{"compound": "Zr2Pt3S5Se5", "space_group": "P3m1", "method": "HSE06+D3(BJ)", "calculated HOMO-LUMO gap [eV]": 0.133, "calculated largest spacing between adjacent energy levels near the Fermi level [eV]": 0.579}
{"compound": "Mo3NbZr2N6", "space_group": "No. 149", "system": "Sn at the Zr position (site 1 of 2), 1 in 6", "method": "PET-OMat-S (machine-learned potential)", "energy of substitution [eV]": 5.6}